DFT results

transition-state theory on PBEsol run on isolated Ir adatom at the A-type step (square microfacet) of Pt(111) (remark: the same calculation in r2SCAN+rVV10 missed its lab check on barriers; functionals disagree on its spin; the prefactor is assumed, and may be tenfold off) finished: rate per path of descending the step by exchange (25 °C) = 6e+10 s⁻¹, rate per path of descending the step by exchange (100 °C) = 1.3e+11 s⁻¹